Calculated properties

Calculations on α-PbO2-type titania with LDA (remark: doubtful) yield an average electron effective mass of 1.92 m₀. As measured, TiO2 (anatase, I41/amd) has an electron mass of 1 m_e (smallest effective mass, slightly oxygen-deficient).
Calculations on copper iron selenide (P-42m) ((001) plane strained biaxially by -1.5%) with SevenNet-0 (machine-learned potential) yield an E_strained − E_unstrained of 1.011 meV/atom and a ⟨σ_∥⟩ (tension positive) of -0.510 GPa.
Calculations on GaAlAsSb (P3m1) ((0001) plane strained biaxially by +0.8%) with HSE06@PBE yield a calculated minimum direct energy gap of 0.675 eV.
With r²SCAN+D4, we obtain for Hg11Ga4P4Cl16 (C2/m) an average electron effective mass of 0.64 m₀.
With PBE, we obtain for Si3Ge3N8 (Pm) ((001) plane strained biaxially by -0.5%) an average electron effective mass of 0.38 m₀.
With SevenNet-0+D3(BJ) (machine-learned potential), we obtain for WMoSe2Te2 (P-6m2) a Hill shear modulus of 18.55 GPa, a polycrystalline Young's modulus (Hill) of 50.67 GPa, an elastic tensor component C11 of 126.3 GPa, an elastic tensor component C12 of 78.41 GPa, an elastic tensor component C13 of 29.13 GPa and an elastic tensor component C33 of 79.26 GPa.
With PBE, we obtain for GeSi5N8 (R-3m) a unit cell dimension a of 5.561 Å, a c-axis lattice parameter of 13.69 Å, a density of 4.418 g/cm^3, a mean nearest-neighbour distance of 1.828 Å, a minimum first-shell distance around Ge of 1.965 Å and a distance from germanium to the furthest atom in its first coordination sphere of 1.965 Å.
With PBE, we obtain for LaYO3 (P3m1) (+2.25% biaxial strain in the (10-10) plane, other dimensions held) a mean nearest-neighbour distance of 2.350 Å, a minimum first-shell distance around La of 2.382 Å and a distance from lanthanum to the furthest atom in its first coordination sphere of 2.688 Å.
With LDA, we obtain for AuCu3-type lanthanum tristannide (under uniaxial strain of +0.75% in the [001] direction) (remark: without LO-TO splitting) a maximum zone-center phonon frequency (no LO-TO splitting) of 150 cm-1.
With PET-MAD-S 1.6 (machine-learned potential), we obtain for IrPt2Ni5Si8 (Pm) ((001) plane strained biaxially by +1.2%) an E_strained − E_unstrained of 3.770 meV/atom and a ⟨σ_∥⟩ (tension positive) of 3.796 GPa.
With rev-vdW-DF2, we obtain for WMoO6 (P2_1/m) ((001) plane strained biaxially by +0.75%) a unit cell dimension a of 3.869 Å, a length of lattice vector b of 3.766 Å, a c-axis lattice parameter of 14.04 Å, a density of 6.098 g/cm^3, a mean nearest-neighbour distance of 1.789 Å and a minimum first-shell distance around O of 1.684 Å.
With PBE, we obtain for Y2Pt2PSb (R3m) a mean atomic volume of 22.6 Å³/atom.